At the PBEsol level, the BiFeO₃(112̄0) surface (R3c) (film thickness 8.2 Å) (remark: not the ground state) shows a γ_surf of 0.8 J/m².
According to MACE-MPA-0+D3(BJ) (machine-learned potential), the (100) surface of Ca4Bi2O (I4/mmm) (9.4 Å film) has a γ_surf of 0.9 J/m².
According to PET-MAD-S 1.6 (machine-learned potential), the MoP(112̄0) surface (P6₃/mmc) (film thickness 8.0 Å) has a γ_surf of 2.3 J/m².
At the PBE level, the SrZrGaSb(010) surface (Amm2) (film thickness 6.3 Å) shows a γ_surf of 0.9 J/m².
According to r²SCAN+rVV10, the TaNSe(001) surface (P2₁/c) (film thickness 11.2 Å) (remark: doubtful: it includes the strain energy of another functional's geometry) has a γ_surf of 1.3 J/m².
At the PBE level, the Mn₂GaAl(110) surface (Pmmm) (film thickness 13.0 Å) shows a γ_surf of 1.5 J/m².
At the PET-OMAD-S (machine-learned potential) level, the Pb₃S₂Se(110) surface (I4/mmm) (film thickness 6.1 Å) shows a γ_surf of 0.2 J/m².
At the LAK level, the (100) surface of AlB2N3 (Imm2) (5.5 Å film) (remark: doubtful: it includes the strain energy of another functional's geometry) shows a γ_surf of 1.8 J/m².
According to EAM (force field), the WTa(010) surface (Cmmm) (film thickness 13.7 Å) has a γ_surf of 2.3 J/m².
According to EAM (force field), the TiWAl₆(010) surface (C2/m) (film thickness 9.5 Å) has a γ_surf of 1.1 J/m².
At the RPBE level, the FeTi₂S₄(110) surface (C2/m) (film thickness 9.5 Å) (remark: doubtful: it includes the strain energy of another functional's geometry) shows a γ_surf of 0.6 J/m².
At the PBE level, the Ba₃Cd₂As₄(010) surface (C2/m) (film thickness 9.3 Å) shows a γ_surf of 0.6 J/m².
According to PBEsol, the (010) surface of FeNiB2 (Pmc21) (7.8 Å film) has a γ_surf of 3.1 J/m².
At the MS2 level, the Si₂CGe(112̄0) surface (P3m1) (film thickness 3.4 Å) (remark: doubtful: it includes the strain energy of another functional's geometry) shows a γ_surf of 0.5 J/m².
According to PBEsol, the (11-20) surface of MgGePAs (R3m) (6.0 Å film) has a γ_surf of 0.5 J/m².
At the PBE level, the TaNbC₂(112̄0) surface (P6̄m2) (film thickness 6.2 Å) shows a γ_surf of 3.3 J/m².
According to PET-MAD-S 1.6 (machine-learned potential), the TiMoSi₂(100) surface (Pmn2₁) (film thickness 4.0 Å) has a γ_surf of 2.0 J/m².
At the SevenNet-0 (machine-learned potential) level, the (100) surface of BaAl4 (I4/mmm) (13.7 Å film) shows a γ_surf of 0.6 J/m².
At the PBEsol level, the Hg₂ZnTe₃(010) surface (Imm2) (film thickness 13.3 Å) (remark: doubtful: it includes the strain energy of another functional's geometry) shows a γ_surf of 0.3 J/m².
At the PBEsol level, the (0001) surface of Ta2MoCo9 (R-3m) (12.3 Å film) shows a γ_surf of 3.1 J/m².
According to TPSS, the zinc blende AlP(110) surface (film thickness 3.9 Å) (remark: doubtful: it includes the strain energy of another functional's geometry) has a γ_surf of 0.7 J/m².
According to PBEsol, the (100) surface of PtAuSn8 (C222) (12.9 Å film) (remark: doubtful: the cells may differ in a second way, such as a distortion that only some of them made, so their differences needn't come from the stated change) has a γ_surf of 0.7 J/m².
At the PBEsol level, the Y₂O₃(0001) surface (R3̄c) (film thickness 15.2 Å) (remark: doubtful: it includes the strain energy of another functional's geometry) shows a γ_surf of 1.5 J/m². Experiment gives Y2O3 (cubic, Ia-3) a mean surface energy of 1.66 J/m² (surface enthalpy).
According to r²SCAN+D3(BJ), the BaLi₂GeS₄(100) surface (I4̄2m) (film thickness 13.4 Å) (remark: doubtful: it includes the strain energy of another functional's geometry) has a γ_surf of 0.6 J/m².
According to PET-OMat-S (machine-learned potential), the (010) surface of Hf2ZrTi2N5 (Imm2) (8.8 Å film) has a γ_surf of 1.1 J/m².
At the PBEsol level, the α-cristobalite SiO₂(001) surface (P4₁2₁2) (film thickness 7.1 Å) shows a γ_surf of 2.3 J/m². As measured, SiO2 (amorphous) has a mean surface energy of 0.259 J/m² (296 K, surface enthalpy, dried precipitated silica gel, heat of solution calorimetry).
According to PBE, the (10-10) surface of Ba2TiNbS6 (P-3m1) (17.5 Å film) (remark: doubtful: it includes the strain energy of another functional's geometry) has a γ_surf of 0.2 J/m².
According to PBE, the (001) surface of rock-salt SnSe (Fm-3m) (12.1 Å film) has a γ_surf of 0.1 J/m².
According to PBEsol, the Ni₂Si(010) surface (Pnma) (film thickness 5.6 Å) has a γ_surf of 2.3 J/m².
According to LDA, the CsK₃(110) surface (P4/mmm) (film thickness 7.6 Å) has a γ_surf of 0.2 J/m².
At the PET-OMat-S (machine-learned potential) level, the HfMoN₂(112̄0) surface (P6̄m2) (film thickness 7.5 Å) shows a γ_surf of 1.1 J/m².
At the MEAM (force field) level, the FeCo₆(112̄0) surface (R3̄m) (film thickness 6.1 Å) (remark: doubtful: the cell isn't fully relaxed) shows a γ_surf of 2.1 J/m².